DFT results

CeHgF6 (Fm-3m) by r²SCAN shifted to the HSE06 gap -> E_onset (direct absorption, α = 10/μm) 4.91 eV, α at 589 nm (direct transitions only) 0.00 per μm, maximum theoretical PV efficiency for a 0.5-micrometer-thick absorber (direct absorption only) 0.0 %
CaZrSiO₅ (C2/c) by r²SCAN shifted to the HSE06 gap -> refractive index n (λ → ∞) 1.80, high-frequency relative permittivity 3.24, refractive index at 589 nm 1.82, birefringence Δn at long wavelengths 0.066, Δn at 589 nm 0.072, constringence 49
Ba₂RuZnN (P4/mmm) by r²SCAN+rVV10 -> minimum Ru–N interatomic distance 1.90 Å, minimum Ba–N interatomic distance 2.86 Å, minimum Ba–Zn interatomic distance 3.43 Å
Ag₃Zn₅ (Cmmm) by r2SCAN -> closest Zn–Zn contact distance 2.63 Å, minimum Ag–Zn interatomic distance 2.70 Å